DFT results

Ga$_3$AlIn$_4$P$_6$As$_2$ (Pm), (001) biaxial strain, ε = -2.4% / HSE06@PBE / calculated band gap 0.85 eV